{"formula": "Ge2STe", "sg": "Cm, monoclinic", "case": "+1.5% biaxial strain in the (100) plane", "xc": "GGA-PBEsol", "strain energy [meV/atom]": 3.090, "direction-averaged in-plane stress σ_ip (positive for tension) [GPa]": 1.412}
{"formula": "TaNb", "sg": "Fd-3m", "xc": "r²SCAN", "remark": "without LO-TO splitting", "maximum zone-center phonon frequency (no LO-TO splitting) [cm⁻¹]": 203}
{"formula": "RbO2Cl", "sg": "Cmcm, orthorhombic", "case": "+1% biaxial strain in the (001) plane, other dimensions held", "xc": "GGA-PBEsol", "ε(0)": 7}
{"formula": "Ag2PbS2", "sg": "P-3m1, trigonal", "xc": "HSE", "cell volume per atom [Å³ per atom]": 22}
{"formula": "Ni3Ba", "sg": "R-3m, rhombohedral", "xc": "SevenNet-0 (machine-learned potential)", "remark": "without LO-TO splitting", "maximum zone-center phonon frequency (no LO-TO splitting) [cm⁻¹]": 233}
{"formula": "Mn2OsSi", "sg": "F-43m", "xc": "HSE", "remark": "not the ground state", "formation enthalpy [eV per atom]": -0.1}
{"formula": "Li3Rb2I5", "sg": "C2/m, monoclinic", "xc": "PET-MAD-S 1.6 (machine-learned potential)", "bulk modulus B [GPa]": 13}
{"formula": "Mo7W", "sg": "I4/mmm, tetragonal", "xc": "PET-OMat-S (machine-learned potential)", "remark": "without LO-TO splitting", "maximum zone-center phonon frequency (no LO-TO splitting) [cm⁻¹]": 245}
{"formula": "GaYSc2N4", "sg": "R3m, rhombohedral", "xc": "DFT-LDA", "hole effective mass m_h* harmonically averaged over directions [m₀]": 0.626}
{"formula": "Zn4Mg3O7", "sg": "R3m, rhombohedral", "case": "+1% biaxial strain in the (0001) plane", "xc": "r²SCAN", "remark": "without LO-TO splitting", "maximum zone-center phonon frequency (no LO-TO splitting) [cm⁻¹]": 662}
{"formula": "Pb2Cd3STe4", "sg": "R3m, rhombohedral", "xc": "r2SCANh+SOC", "calculated energy band gap [eV]": 0.9}
{"formula": "SnPb3S4", "sg": "R-3m, rhombohedral", "xc": "HSE", "cell volume per atom [Å³ per atom]": 26}
{"formula": "SbNbO4", "sg": "Cmc2_1, orthorhombic", "case": "+1.6% biaxial strain in the (001) plane, other dimensions held", "xc": "HSEsol", "calculated E_g^dir [eV]": 3.559, "experiment": "unstrained SbNbO4 (Pna21): band gap = 3.12 eV (powder)"}
{"formula": "Mg3N2", "sg": "P63/mmc", "case": "-0.75% biaxial strain in the (0001) plane", "xc": "GGA-PBEsol", "remark": "without LO-TO splitting", "maximum zone-center phonon frequency (no LO-TO splitting) [cm⁻¹]": 656}
{"formula": "CoSc4", "sg": "I4/m, tetragonal", "case": "-0.5% biaxial strain in the (100) plane", "xc": "HSE", "cell volume per atom [Å³ per atom]": 21}
{"formula": "GeSn2SiO8", "sg": "Cmm2", "xc": "GGA-PBEsol", "aggregate shear-wave velocity V_S [km/s]": 4.323, "Debye temperature Θ_D from the average sound velocity [K]": 657.7}